DFT results

r²SCAN gives Ca6 O17 P4 Ra1 (R-3m, No. 166) a distance to the next valence band of 0.00 eV.
r²SCAN predicts that La6GeSi2 (Immm) has a mean Bader basin volume (La) of 29.0 Å³, a mean Bader basin volume (Ge) of 38.2 Å³ and a mean Bader basin volume (Si) of 28.2 Å³.